DFT results

wurtzite-structure AlN containing 33.3 at.% zinc and 16.7 at.% tantalum relative to total cations, stress-free, Al₂₄Zn₁₆Ta₈N₄₈ SQS supercell, one configuration by hybrid DFT (HSE06) (remark: linear only in small strains) => longitudinal sound speed along c at open circuit 6.51 km/s
amorphous InGaZnO4 (cooled at 3 K/ps), Zn atom (bonded to 5 O at 2.00 to 2.40 Å), defect-free, quenched sample 5 by LAK on r2SCAN geometries (remark: such values missed their lab check; a learned potential made the glass) => quadrupole coupling C_Q of ⁶⁷Zn -22.7 MHz
amorphous In-Zn oxide (In:Zn = 1:1), In atom (with a share of the trapped electrons; neighbours O at 2.22, 2.33 and 2.38 Å; nearest metal Zn at 3.20 Å; 1.74 Å from the defect) at an O vacancy (charge 0; the missing O was bonded to 2 In and 1 Zn; nearest metals In at 1.7 Å, Zn at 2.0 Å, In at 2.2 Å, In at 3.1 Å and Zn at 3.8 Å) by DFT (r2SCAN) (remark: a learned potential made the glass) => gain of s electrons in the atom's sphere (relative to the same atom without the defect) 0.26
Cl-covered Si(001)-2×1, reaction BH3(g) + Cl* → BH2* + HCl(g) (exchange with a surface group; the two bonds swap partners) at a surface Ge atom next to Si, 2.36 nm² cell by HSE06-D3(BJ)//r2SCAN+rVV10 with a CCSD(T) cluster correction (remark: not checked against measurements) => adsorption energy before reaction (negative if bound) -0.21 eV, reaction energy (from the separated reactants to the separated products) 0.38 eV, reaction energy (from the separated reactants to the adsorbed products, before desorption) 0.04 eV, desorption energy of the gaseous product 0.34 eV
an adlayer of N(CH3)2 on Al-terminated γ-TiAl(110), 1.37 nm² cell by RPBE//rev-vdW-DF2 (remark: not checked against measurements; the surface itself rearranges) => mean formation energy per adsorbate (6.6 per nm², against CH4(g), NH3(g) and H2(g)) 3.19 eV
fluorinated (010)-oriented beta-phase Ga₂O₃, fluorine areal density 11.6×10¹⁴ cm⁻², reaction Ga(PMe3)* + 3 F* → Ga vacancy + GaF3(PMe3)(g) at a top Ga atom (originally bonded to 3 F and 2 O), in-plane supercell area: 1.37 nm2 by HSE06-D3(BJ)//r2SCAN+rVV10 (remark: not checked against measurements; the surface is metastable, as it has a lower form) => desorption energy of the etch product 5.10 eV
clean (112̄0) surface of InN, reaction GaCH3(g) → GaCH3* (adsorption of a growth species), 1.40 nm² simulation cell by HSE06-D3(BJ)//r2SCAN+rVV10 (remark: not checked against measurements) => adsorption energy (negative if bound) -2.72 eV
interstitial oxygen in amorphous indium zinc oxide (In:Zn = 1:5) by HSE06 (relaxed in HSE06) (remark: a learned potential made the glass; not checked against measurements, and a related check on crystals missed) => standard deviation over sites of the transition level (0/-2) 0.23 eV, standard deviation over sites of the transition level (0/-1) 0.30 eV, standard deviation over sites of the transition level (-1/-2) 0.20 eV, standard deviation over sites of the transition level above valence band (0/-2) 0.18 eV, standard deviation over sites of the transition level above valence band (0/-1) 0.27 eV, standard deviation over sites of the transition level above valence band (-1/-2) 0.16 eV